Calculated properties

trigonal InSb₅Te₉ (P3m1)
functional: LDA
remark: doubtful: it includes the strain energy of another functional's geometry
formation energy: -0.12 eV per atom

monoclinic CoNi₂Sn₄ (C2/m)
functional: r2SCAN+rVV10
remark: doubtful: it includes the strain energy of another functional's geometry
formation energy: -0.12 eV per atom

ReO3-type calcium hexafluorozirconate
functional: r²SCAN
formation energy: -4.11 eV per atom

monoclinic CaTl₂Br₄ (C2/m)
functional: PET-OMAD-S (machine-learned potential)
formation energy: -1.44 eV per atom

Hf3Zr2S6Te4 (Cm), sheet, 1 layer
functional: r2SCAN+D3(BJ)
formation energy: -1.44 eV per atom

monoclinic Ti₈V₄PdAu₃ (Cm)
functional: HSE
remark: doubtful: it includes the strain energy of another functional's geometry
formation energy: -0.27 eV per atom

orthorhombic ordered Sn₀.₅Ge₂.₅C (Pmm2)
functional: GGA-PBEsol
formation energy: 0.45 eV per atom

L12 CrPt₃
functional: r²SCAN
formation energy: -0.34 eV per atom

ZrBrCl (P21/m), sheet, 1 layer
functional: LDA
remark: doubtful: it includes the strain energy of another functional's geometry
formation energy: -1.79 eV per atom

monoclinic ScBi₂S₄Cl (C2/m)
functional: r2SCAN+D3(BJ)-ATM
remark: doubtful: it includes the strain energy of another functional's geometry
formation energy: -1.19 eV per atom

monoclinic CdZnGe₂O₆ (C2/c)
functional: BEEF-vdW
remark: doubtful: it includes the strain energy of another functional's geometry
formation energy: -1.53 eV per atom

trigonal RhGe₄ (P3₁21)
functional: r²SCAN
formation energy: -0.13 eV per atom

beta-Zn2V2O7 (C2/m)
functional: LDA
formation energy: -2.26 eV per atom

SrCa3Hf4Sb8 (R-3m)
functional: LDA
remark: doubtful: it includes the strain energy of another functional's geometry
formation energy: -0.78 eV per atom

Sr2AcYO4I2 (Amm2)
functional: MACE-MPA-0+D3(BJ) (machine-learned potential)
formation energy: -3.00 eV per atom

monoclinic Pt₂AgB (P2₁/m)
functional: HSE
remark: doubtful: it includes the strain energy of another functional's geometry
formation energy: -0.27 eV per atom